When a surface W atom (bonded to 10 W, and to C of the adsorbate; level with the adsorbate-free surface's top heavy atom; one of 3 alike) beside intact adsorbed CO on clean W(110) (areal coverage of 0.88 per square nanometer) is calculated with r2SCAN+rVV10, the smallest bonded W–W distance is 2.67 Å, the W-W bond length (max) is 3.18 Å and the bond length between surface W and adsorbate C is 2.70 Å.